Simulation summary

Crystal	Space group	Case	Method	Remark	DFT-RPBE energy of side-by-side NH3 dissociation products [eV]
BaSrBi3	Pnna	(101) surface	RPBE	on (101), N next to Ba and Sr, H to Bi	0.46
Sc2TiN3	I4/mmm	(001) surface	RPBE	on (001), N next to Sc, H to N	0.35
fluorite-type CoSi2	-	(1 1 1) face	RPBE	on (111), N next to Co and Si, H to Co	-0.75